Computed values

Formula & Symmetry & Case & Theory & Result \\
\hline
tetragonal As2 Ge1 Se3 & #92 & - & r2SCAN+rVV10 & volume 28.1 Å3/atom \\
tetragonal Bi1 O6 Pb1 Y1 Zr1 & #100 & - & HSE06 with spin-orbit coupling & proportion of Rashba-type spin texture at the CB edge calculated with HSE06 100 %; proportion of conduction band edge spin polarization along one axis, HSE06 hybrid functional 50 %; overall weight of one spin axis in the CB-edge spin texture with the HSE06 hybrid functional 50 %; valley splitting at the valence band maximum (HSE06) 0.000 meV; direct–fundamental bandgap difference ΔE$_g$ in HSE06 with SOC 0.01 eV \\
MoB2O6 & C2 & - & HSE06, of the electrons alone, at long wavelengths & n 1.555; birefringence Δn 0.174 \\
tetragonal Ge2 Si1 Sn1 & #122 & temperature: 300 & HSE & largest principal value of the lattice thermal conductivity tensor at 300 K (HSE06, phonon BTE) 31.17 W/m·K; isotropic average of κ$_l$ at 300 K in the absence of isotopic disorder (HSE06 Boltzmann transport calculation) 34.10 W/m·K; relative weight of the four-phonon channel in the scattering of phonons that carry heat, from HSE06-based Boltzmann transport at 300 K 8.8 %; phonon MFP at 50% of cumulative κ$_L$ at 300 K from the HSE06 Boltzmann transport equation 440.7 nm; κ$_{ph}$(300 K) along a from HSE06 Boltzmann transport calculations 31.17 W/m·K; lattice thermal conductivity along the b axis at 300 K from the Boltzmann transport equation with HSE06 31.17 W/m·K \\